Computed values

LDA predicts that an As substitutional on Pd (As_Pd) in PdNiGe in No. 129 (1 in 8) (remark: doubtful: it includes the strain energy of another functional's geometry) has a substitution energy of 2.35 eV.
rev-vdW-DF2 predicts that ZrTiPd(101) in No. 123 (12.2 Å film) has a density of states within about 0.2 eV of the Fermi level of 0.988 states/eV per atom.
vdW-DF2 gives CaRuNiGa₂(100) in No. 119 (6.2 Å film) a density of states within about 0.2 eV of the Fermi level of 0.573 states/eV per atom.
r2SCAN+D3(BJ)-ATM+SOC predicts that Hf₂TaMoSi₂(010) in No. 26 (16.5 Å film) has a density of states within about 0.2 eV of the Fermi level of 0.424 states/eV per atom.
MS0 gives a (110) film of LaY4Au5 (about 10 Å thick) (remark: doubtful) a density of states within about 0.2 eV of the Fermi level of 0.820 states/eV per atom.
PBEsol predicts that a neutral vacancy on the Mg sublattice (V_Mg) (12-fold site) in Mg₂Rh in No. 63 (36-atom cell, Mg-rich) has a formation energy of 0.79 eV.
LDA gives an Y substitutional on Ca (Y_Ca) in orthorhombic calcium titanium trioxide (1 in 8) (remark: doubtful: it includes the strain energy of another functional's geometry) a substitution energy of -1.23 eV.
HSE06 gives Ta3Mo5 in Im-3m a density of states within about 0.4 eV of the Fermi level of 0.466 states/eV per atom.
HSE06 gives Sc₆HfZrO₁₂ in No. 6 a computed band gap of 0.00 eV.
PBEsol predicts that Nb₂Pt₂Ag₅Pd₃ in No. 8 has a bulk modulus of 180 GPa.
HSE06 gives a neutral C interstitial in Y6Si2PTe3 in C2/m (36-atom cell) a density of states within about 0.4 eV of the Fermi level of 0.167 states/eV per atom.
MS-PBEl predicts that an As substitutional on Ge (As_Ge) (site 2 of 2) in Y₂Ge in No. 157 (1 in 9) has a density of states within about 0.4 eV of the Fermi level of 1.157 states/eV per atom.